Computed values

| Crystal | Space group | Case | Method | Remark | Result |
|---|---|---|---|---|---|
| B2Ta3 | - | (101) surface slab, thickness ~9 Å, Hf replacing the outermost Ta atoms | DFT-PBEsol | - | density of electronic states g(E) within roughly 0.2 eV on either side of the Fermi level 0.518 states/eV per atom |
| TiNbCAs | P-3m1 | (11-20) surface, 4.9 Å film | optB88-vdW | - | density of electronic states g(E) within roughly 0.2 eV on either side of the Fermi level 0.556 states/eV per atom |
| cubic AlIr2Zn | Fm-3m | - | r²SCAN+SOC | - | heat of formation -0.64 eV/atom |
| fcc Ir | - | (311)-oriented surface, 3.5 Å thin film | DFT (LDA) | doubtful: it includes the strain energy of another functional's geometry | E_surf 3.41 J m-2 |
| La2SbO2 | I4/mmm | (100) surface, 8.0 Å film | DFT-r2SCAN | doubtful | density of electronic states g(E) within roughly 0.2 eV on either side of the Fermi level 0.249 states/eV per atom |
| SnSi6C2Ge5 | P1 | - | optB88-vdW | - | density of electronic states g(E) within roughly 0.4 eV on either side of the Fermi level 0.098 states/eV per atom |
| AlTaSe3S | C2/m | - | rev-vdW-DF2 | - | density of electronic states g(E) within roughly 0.4 eV on either side of the Fermi level 0.205 states/eV per atom |
| β1-AlCu3 | - | - | DFT-PBEsol | - | density of electronic states g(E) within roughly 0.4 eV on either side of the Fermi level 0.268 states/eV per atom |
| tetragonal Ag2CaGeSi | I4mm | (100)-oriented surface, 6.4 Å thin film | DFT-r2SCAN | - | density of electronic states g(E) within roughly 0.2 eV on either side of the Fermi level 0.347 states/eV per atom |
| Hf3TiS5Se3 | Cm | Sb substituting for Se (next to 2 Hf and 1 Ti), 1 in 9 | r²SCAN+D3(BJ) | - | lattice parameter along the a axis 12.52 Å; unit cell dimension b 7.220 Å; c 6.050 Å; mean dopant-site bond length (CN = 3) 2.893 Å; relative change in volume per atom 0.658 % |
| monoclinic CuMg3Sr | P21/m | (110)-oriented surface, 8.1 Å thin film | r²SCAN+rVV10 | - | calculated E_gap 0.00 eV |
| CdZnO2 | Cmmm | neutral O vacancy (next to 2 Cd and 2 Zn), 32-atom cell, from the pure elements | DFT (LDA) | doubtful: it includes the strain energy of another functional's geometry | ΔEf 3.27 eV |
| tetragonal CaSe2Y | P4/mmm | Ca-site Pb, sublattice concentration 1/8 | r²SCAN-L | - | density of electronic states g(E) within roughly 0.4 eV on either side of the Fermi level 0.329 states/eV per atom |
| Pb2CdSnTe4 | R3m | - | DFT-PBEsol | - | incompressibility 48 GPa |
| orthorhombic N4NbTiW2 | Pmm2 | - | MS-PBEl | - | density of electronic states g(E) within roughly 0.4 eV on either side of the Fermi level 0.310 states/eV per atom |
| hexagonal AsCoNi | P-62m | neutral Co vacancy, 27-atom supercell, elemental reference states | DFT-HSE06 | doubtful: it includes the strain energy of another functional's geometry | ΔEf -0.77 eV |